Simulation summary

Calculations on ordered CsBa₀.₅Sr₀.₅As₀.₅Sb₀.₅ in Pmm2 with r2SCAN+rVV10 yield an atomic volume of 45.9 A^3/atom. Calculations on CsNO₃ in R3m with HSE06 hybrid DFT yield a computed energy gap of 5.23 eV. Calculations on GePb2 in P3m1 with HISS yield a computed energy gap of 0.00 eV. With r2SCAN+SOC, we obtain for Ti3HfC2N2 in Cmmm an atomic volume of 10.4 A^3/atom. Calculations on Bi₂La₃Se in Immm with GGA-PBEsol yield a Debye temperature from elastic wave velocities of 207.9 K. Calculations on VRu2Zn in P4/mmm (-1.5% uniaxial strain along [110], other dimensions held) with r2SCAN meta-GGA yield a wavenumber of the lowest-lying optical phonon at the Brillouin zone centre (negative if imaginary) of 83.91 cm^-1. Calculations on BiCrF₆ in R3̄ with GGA-PBEsol yield a total magnetic moment per atom of 0.38 μ_B/atom. With r2SCAN+rVV10, we obtain for ordered Hf₀.₅Ti₀.₅S₀.₅Se₁.₅ in P3m1 (at 1.5 GPa) (remark: without LO-TO splitting) a top zone-centre optical mode of 329 cm^-1. Calculations on Ti2Zr2N3 in C2/m (on the lattice of Ti2V2N3) with r2SCAN meta-GGA yield a mean nearest-neighbor separation of 1.934 angstrom and an avg. NN distance at the Zr site (4 neighbors) of 2.108 angstrom. Calculations on ordered In₀.₂₅Ga₀.₇₅As in Pm (on the lattice of InGa3P4) with DFT-LDA yield a computed direct gap Eg,dir of 0.564 eV. When In0.25Ga0.75As (alloy, F-43m) is measured, the band gap is 1.18 eV (film, strained on GaAs, optical measurement). Calculations on InAl4SbAs4 in Imm2 (at 6 GPa) with optB88-vdW yield an atomic volume of 23.7 A^3/atom. Calculations on InSn in P1̄ with GGA-PBEsol yield an electronic density of states near the Fermi level (within about 0.2 eV) of 0.492 states/eV per atom, an average vF of 12.57 10⁵ m/s, a free-carrier plasma energy averaged over all directions of 9.956 eV and an orientationally averaged ρλ figure of merit of 7.145 10⁻¹⁶ Ω m². With r2SCAN meta-GGA, we obtain for BaPbPtO3 in C2/m a density of 9.591 g/cm3, a mean nearest-neighbor separation of 2.197 angstrom, a unit cell dimension a of 13.98 angstrom, a lattice parameter b of 4.005 angstrom, a cell length c of 7.573 angstrom and a conventional unit cell angle β of 106.4 deg. With HISS, we obtain for Pt₂RhSc in P4/mmm (+2% uniaxial strain along [100], other dimensions held) a wavenumber of the lowest-lying optical phonon at the Brillouin zone centre (negative if imaginary) of 121.0 cm^-1. With TASK, we obtain for Ag₂F₂SeSr₂Te in P4mm a hole effective mass (harmonic mean over directions) of 0.677 m0. Calculations on AsRuSb in Pmn2₁ with r2SCAN meta-GGA yield an electron effective mass m* of 0.73 m0.